Relaxed structures from a DFT study of the gas-phase abstraction Ru(acac)3 + CH3 → Ru(CH3C(O)CHC(CH2)O)(acac)2 + CH4; acac: acetylacetonate

They can include metastable forms and fragments. Learned potentials proposed many of the starting structures.

A free molecule (15 C, 20 H, 6 O and 1 Ru atoms, triplet), relaxed in ωB97X-D3(BJ):
42
pbc="F F F"
Ru -0.04 0.236 -0.192
C 1.261 -1.239 -3.887
H 0.497 -1.998 -4.072
H 2.106 -1.144 -4.571
C 1.135 -0.384 -2.756
O 0.093 -0.555 -1.996
C 2.128 0.606 -2.565
H 2.937 0.64 -3.296
C 2.103 1.628 -1.585
C 3.144 2.72 -1.618
H 3.823 2.63 -2.477
H 3.729 2.681 -0.686
H 2.64 3.698 -1.649
O 1.241 1.727 -0.667
C 2.842 -2.656 1.062
H 3.492 -2.583 0.177
H 3.32 -2.08 1.868
H 2.754 -3.707 1.367
C 1.505 -2.031 0.741
O 1.575 -0.823 0.345
C 0.332 -2.79 0.901
H 0.459 -3.817 1.247
C -0.99 -2.357 0.683
C -2.131 -3.315 0.931
H -2.68 -3.463 -0.012
H -1.792 -4.287 1.312
H -2.831 -2.861 1.649
O -1.35 -1.204 0.289
C -3.713 2.416 -0.597
H -4.237 1.625 -1.155
H -4.398 2.863 0.135
H -3.401 3.18 -1.325
C -2.484 1.82 0.048
O -1.636 1.345 -0.761
C -2.352 1.858 1.455
H -3.169 2.309 2.018
C -1.218 1.464 2.174
C -1.161 1.693 3.665
H -0.315 2.361 3.891
H -2.087 2.132 4.059
H -0.964 0.734 4.167
O -0.165 0.929 1.685

A free molecule (15 C, 20 H, 6 O and 1 Ru atoms, singlet), relaxed in ωB97X-D3(BJ):
42
pbc="F F F"
Ru 0.093 0.139 0.243
C 0.26 4.337 0.255
H -0.78 4.563 0.008
H 0.984 5.148 0.352
C 0.651 2.977 0.449
O -0.281 2.085 0.315
C 1.997 2.722 0.794
H 2.656 3.587 0.875
C 2.55 1.461 1.123
C 3.978 1.381 1.608
H 3.988 0.952 2.621
H 4.538 0.695 0.955
H 4.473 2.361 1.623
O 1.937 0.359 1.069
C -3.404 -0.398 -2.158
H -3.554 -0.457 -3.244
H -3.746 -1.332 -1.687
H -4.017 0.419 -1.749
C -1.96 -0.159 -1.784
O -1.739 -0.136 -0.534
C -1.004 0.02 -2.805
H -1.368 -0.036 -3.83
C 0.366 0.283 -2.637
C 1.239 0.469 -3.856
H 1.716 1.459 -3.807
H 2.043 -0.283 -3.835
H 0.677 0.378 -4.794
O 0.986 0.394 -1.529
C -2.058 -1.101 3.727
H -1.421 -0.684 4.522
H -2.456 -2.072 4.048
H -2.889 -0.397 3.569
C -1.253 -1.197 2.453
O -0.751 -0.104 2.057
C -1.087 -2.452 1.828
H -1.575 -3.309 2.294
C -0.251 -2.706 0.734
C -0.039 -4.124 0.264
H -0.636 -4.849 0.833
H -0.296 -4.19 -0.804
H 1.029 -4.376 0.36
O 0.407 -1.83 0.076

The reactants' complex (16 C, 24 H, 6 O and 1 Ru atoms, triplet), relaxed in ωB97X-D3(BJ):
47
pbc="F F F"
Ru 0.165 -0.114 -0.441
C 2.373 -2.271 2.499
H 1.562 -2.823 2.999
H 3.268 -2.905 2.449
H 2.584 -1.378 3.107
C 1.897 -1.835 1.135
O 0.864 -1.077 1.161
C 2.559 -2.284 -0.01
H 3.422 -2.933 0.136
C 2.141 -2.06 -1.344
C 2.881 -2.736 -2.473
H 3.699 -3.376 -2.118
H 3.284 -1.963 -3.145
H 2.169 -3.339 -3.057
O 1.159 -1.348 -1.7
C -1.282 2.803 2.323
H -0.832 3.703 2.762
H -1.552 2.097 3.124
H -2.212 3.074 1.799
C -0.358 2.102 1.357
O -0.867 1.079 0.797
C 0.941 2.604 1.152
H 1.21 3.503 1.706
C 1.92 2.075 0.292
C 3.253 2.776 0.169
H 3.332 3.65 0.829
H 4.057 2.062 0.404
H 3.392 3.093 -0.876
O 1.811 1.03 -0.426
C -2.113 2.023 -3.333
H -1.795 3.008 -2.958
H -3.184 2.046 -3.571
H -1.539 1.823 -4.251
C -1.771 0.972 -2.305
O -0.531 0.936 -1.988
C -2.774 0.131 -1.813
H -3.786 0.288 -2.187
C -2.565 -0.983 -0.967
C -3.719 -1.897 -0.637
H -3.472 -2.918 -0.967
H -3.838 -1.925 0.457
H -4.658 -1.577 -1.106
O -1.456 -1.319 -0.459
C -2.407 -0.956 2.874
H -1.452 -1.154 2.383
H -2.737 -1.552 3.728
H -3.042 -0.153 2.493
